Simulation summary

formula & symmetry & method & remark & formation energy referenced to the P-6m2 phases of Be3La2P4 and Be3La2As4 [meV/atom] \\
\hline
hexagonal AsBe3La2P3 & P-6m2, No. 187 & PBEsol & doubtful: it includes the strain energy of another functional's geometry & -2.934 \\
orthorhombic As2Be3La2P2 & Amm2, No. 38 & PET-MAD-S 1.6 (machine-learned potential) & doubtful: the cell and its end members may not have kept one structure & -3.989 \\